Computed values

| crystal | space group | theory | mean distance from the Co site to its 13 nearest neighbours [Å] |
|---|---|---|---|
| CoPd5Ge2Si | No. 6 | PBE | 2.835 |